Calculated properties

GeSiCSn in Cm, under biaxial strain of +1.5% in the (001) plane by PET-MAD-S 1.6 (machine-learned potential) => energy relative to the unstrained cell 4.560 meV/atom, mean in-plane stress, positive in tension 2.579 GPa
In4Al3P3As4 in R3m, under biaxial strain of -0.5% in the (0001) plane by DFT-PBE (remark: doubtful: the gap is so narrow that the bands may be inverted) => hole mass (harmonic mean over directions) 0.111 m_e